Simulation summary

formula & symmetry & theory & remark & top zone-centre optical mode [cm^-1] \\
\hline
CsRbCaBrI3 & Imm2 & DFT (PBEsol) & without LO-TO splitting & 218 \\